Q: What does r²SCAN+rVV10//rev-vdW-DF2 give for solid Bi(iPr)3 (molecular crystal, space group Pc, 2 formula units per primitive cell) (remark: the same calculation in rev-vdW-DF2 missed its lab check on differences between like compounds; melting and decomposition are ignored; the crystal's vibrations may need more k-points)?
A: The vapour pressure at -25 °C expressed as log₁₀(p/Pa) is -1.2, the vapour pressure at 25 °C expressed as log₁₀(p/Pa) is 1.7, the vapour pressure at 75 °C expressed as log₁₀(p/Pa) is 3.7 and the sublimation temperature T_sub at a vapour pressure of 1 mmHg is 307 K.

Q: What does PBE0-D4//rev-vdW-DF2 give for solid Fe(C8H10O4)(CO)3 (C8H10O4 has SMILES C=C(C(=C)C(=O)OC)C(=O)OC) (molecular solid crystallizing in P21/c, primitive cell containing 4 formula units) (remark: the same calculation in rev-vdW-DF2 missed its lab check on differences between like compounds; melting and decomposition are ignored; this method overstates metal-organics' vapor pressures, on average over tenfold)?
A: The vapour pressure at 25 °C expressed as log₁₀(p/Pa) is 0.7, the vapour pressure at 50 °C expressed as log₁₀(p/Pa) is 2.0, the vapour pressure at 100 °C expressed as log₁₀(p/Pa) is 4.0, the vapour pressure at 150 °C expressed as log₁₀(p/Pa) is 5.6 and the sublimation temperature T_sub at a vapour pressure of 1 mmHg is 326 K.

Task: estimate the r²SCAN-D4//rev-vdW-DF2 result for solid Cu4(C3F5O2)4 (C3F5O2 has SMILES O=C([O-])C(F)(F)C(F)(F)F) (type: molecular crystal, space group: P-1, Z (primitive): 2, model: ordered (actual crystal disordered)) (remark: the same calculation in rev-vdW-DF2 missed its lab check on differences between like compounds; melting and decomposition are ignored; this method overstates metal-organics' vapor pressures, on average over tenfold; the crystal's bond lengths may be wrong, to judge by measurements; a very soft mode may overstate the entropy and pressure).
Answer: vapour pressure at 200 °C expressed as log₁₀(p/Pa) 1.0

Q: What does r²SCAN+rVV10//rev-vdW-DF2 give for solid Mn2(C8H6)(CO)6 (C8H6 has SMILES C1=CC2=CC=CC2=C1) (molecular crystal, sp. gr. P-1, Z(primitive) = 1) (remark: the same calculation in rev-vdW-DF2 missed its lab check on differences between like compounds; melting and decomposition are ignored)?
A: The vapour pressure at 25 °C expressed as log₁₀(p/Pa) is -5.1, the vapour pressure at 75 °C expressed as log₁₀(p/Pa) is -1.8, the vapour pressure at 125 °C expressed as log₁₀(p/Pa) is 0.6, the vapour pressure at 175 °C expressed as log₁₀(p/Pa) is 2.5 and the sublimation temperature T_sub at a vapour pressure of 1 mmHg is 437 K.

Task: estimate the r²SCAN-D4//rev-vdW-DF2 result for solid Li2(hmds)2(C4H10O)2 (C4H10O has SMILES CCOCC) (molecular solid crystallizing in P-4n2, primitive cell containing 2 formula units) (remark: the same calculation in rev-vdW-DF2 missed its lab check on differences between like compounds; melting and decomposition are ignored; this method overstates metal-organics' vapor pressures, on average over tenfold; a very soft mode may overstate the entropy and pressure).
Answer: vapour pressure at 25 °C expressed as log₁₀(p/Pa) -4.2, vapour pressure at 125 °C expressed as log₁₀(p/Pa) 1.5, vapour pressure at 175 °C expressed as log₁₀(p/Pa) 3.4, vapour pressure at 225 °C expressed as log₁₀(p/Pa) 4.9 and sublimation temperature T_sub at a vapour pressure of 1 mmHg 413 K

Q: What does PBE0-D4//rev-vdW-DF2 give for solid Mo(C5H8N2)(CO)5 (C5H8N2 has SMILES Cn1[c-][n+](C)cc1) (molecular crystal, space group Cc, 4 formula units per primitive cell, hypothetical packing copied from the Cr analogue) (remark: the same calculation in rev-vdW-DF2 missed its lab check on differences between like compounds; melting and decomposition are ignored; this method overstates metal-organics' vapor pressures, on average over tenfold)?
A: The vapour pressure at 25 °C expressed as log₁₀(p/Pa) is 0.5, the vapour pressure at 75 °C expressed as log₁₀(p/Pa) is 3.0, the vapour pressure at 125 °C expressed as log₁₀(p/Pa) is 4.8 and the sublimation temperature T_sub at a vapour pressure of 1 mmHg is 329 K.

Q: What does rev-vdW-DF2 give for solid C7H20BNSi (SMILES [BH3-][N+]1([Si](C)(C)C)CCCC1) (molecular solid crystallizing in P21/c, primitive cell containing 4 formula units) (remark: this method missed its lab check on differences between like compounds; melting and decomposition are ignored; this functional's sublimation energies depend on the pseudopotentials)?
A: The vapour pressure at 25 °C expressed as log₁₀(p/Pa) is -1.2, the vapour pressure at 50 °C expressed as log₁₀(p/Pa) is 0.2, the vapour pressure at 100 °C expressed as log₁₀(p/Pa) is 2.3, the vapour pressure at 150 °C expressed as log₁₀(p/Pa) is 3.9 and the sublimation temperature T_sub at a vapour pressure of 1 mmHg is 370 K.

Q: What does PBE0-D4//rev-vdW-DF2 give for solid Zr(C8H13O3)4 (C8H13O3 has SMILES CC([O-])=CC(=O)OC(C)(C)C) (molecular solid crystallizing in I41/a, primitive cell containing 2 formula units) (remark: the same calculation in rev-vdW-DF2 missed its lab check on differences between like compounds; melting and decomposition are ignored; this method overstates metal-organics' vapor pressures, on average over tenfold; a very soft mode may overstate the entropy and pressure)?
A: The vapour pressure at 25 °C expressed as log₁₀(p/Pa) is -6.8 and the vapour pressure at 300 °C expressed as log₁₀(p/Pa) is 6.7.

Task: estimate the rev-vdW-DF2 result for solid In(C8H18PS2)3 (C8H18PS2 has SMILES CC(C)CP(=S)([S-])CC(C)C) (molecular solid crystallizing in R-3, primitive cell containing 2 formula units) (remark: this method missed its lab check on differences between like compounds; melting and decomposition are ignored; this method overstates metal-organics' vapor pressures, on average over tenfold; this functional's sublimation energies depend on the pseudopotentials).
Answer: vapour pressure at 25 °C expressed as log₁₀(p/Pa) -16.2, vapour pressure at 275 °C expressed as log₁₀(p/Pa) 0.2, vapour pressure at 325 °C expressed as log₁₀(p/Pa) 1.8, vapour pressure at 375 °C expressed as log₁₀(p/Pa) 3.1 and sublimation temperature T_sub at a vapour pressure of 1 mmHg 610 K

Task: estimate the PBE0-D4//rev-vdW-DF2 result for solid Ga2(C7H17N2O)2(Me)4 (C7H17N2O has SMILES CN(C)CC([O-])CN(C)C) (molecular crystal, s.g. P-1, 1 formula unit per primitive cell, hypothetical, indium-analogue packing, disorder resolved into an ordered model) (remark: the same calculation in rev-vdW-DF2 missed its lab check on differences between like compounds; melting and decomposition are ignored; this method overstates metal-organics' vapor pressures, on average over tenfold).
Answer: vapour pressure at 25 °C expressed as log₁₀(p/Pa) -1.2, vapour pressure at 75 °C expressed as log₁₀(p/Pa) 1.4, vapour pressure at 125 °C expressed as log₁₀(p/Pa) 3.4, vapour pressure at 175 °C expressed as log₁₀(p/Pa) 4.9 and sublimation temperature T_sub at a vapour pressure of 1 mmHg 364 K

Task: estimate the r²SCAN+rVV10//rev-vdW-DF2 result for Ru(GeCl3)2(CO)4 in the solid state (molecular solid crystallizing in P21/c, primitive cell containing 2 formula units) (remark: the same calculation in rev-vdW-DF2 missed its lab check on differences between like compounds; melting and decomposition are ignored; a very soft mode may overstate the entropy and pressure).
Answer: vapour pressure at 25 °C expressed as log₁₀(p/Pa) -2.9, vapour pressure at 50 °C expressed as log₁₀(p/Pa) -1.3, vapour pressure at 100 °C expressed as log₁₀(p/Pa) 1.3, vapour pressure at 150 °C expressed as log₁₀(p/Pa) 3.2 and sublimation temperature T_sub at a vapour pressure of 1 mmHg 394 K

Q: What does PBE0-D4//rev-vdW-DF2 give for solid Re(C5H4I)(CO)3 (C5H4I has SMILES Ic1cc[cH-]c1) (molecular crystal, P212121, Z = 4 (primitive cell)) (remark: the same calculation in rev-vdW-DF2 missed its lab check on differences between like compounds; melting and decomposition are ignored; this method overstates metal-organics' vapor pressures, on average over tenfold; a very soft mode may overstate the entropy and pressure)?
A: The vapour pressure at 25 °C expressed as log₁₀(p/Pa) is -0.9, the vapour pressure at 75 °C expressed as log₁₀(p/Pa) is 1.5, the vapour pressure at 125 °C expressed as log₁₀(p/Pa) is 3.4 and the sublimation temperature T_sub at a vapour pressure of 1 mmHg is 363 K.

Task: estimate the rev-vdW-DF2 result for solid Al2(NHtBu)2(NMe2)4 (molecular crystal, space group P21/c, 2 formula units per primitive cell) (remark: this method missed its lab check on differences between like compounds; melting and decomposition are ignored; this method overstates metal-organics' vapor pressures, on average over tenfold; this functional's sublimation energies depend on the pseudopotentials).
Answer: vapour pressure at 25 °C expressed as log₁₀(p/Pa) -5.5, vapour pressure at 125 °C expressed as log₁₀(p/Pa) 0.3, vapour pressure at 175 °C expressed as log₁₀(p/Pa) 2.2, vapour pressure at 225 °C expressed as log₁₀(p/Pa) 3.7 and sublimation temperature T_sub at a vapour pressure of 1 mmHg 445 K